Calculations on the band of the Hf-O stretch of O bonded to Hf and Ta (one mode per cell) at the reacting site after the step Ta-O-H* + HfCl4 → Ta-O-HfCl3* + HCl (earlier: TaCl5 binds at O-H and loses Cl as HCl, then H2O replaces the grafted group's Cl with OH, releasing HCl (four times)) on α-cristobalite SiO2(101) with a single-silanol density of 4.9 nm⁻² (1.6 nm² per periodic cell) with rev-vdW-DF2 (remark: not checked against measurements; the product may have lower forms) yield an out-of-plane IR intensity per cell of 53 km/mol.